crystal  space group  system  functional  D(E) averaged from about 0.4 eV below to about 0.4 eV above E_F [states/eV per atom]
TaZn2Ga4  I4/mmm  Sn substituting for Ga, 1 in 16  DFT (r2SCAN)  0.360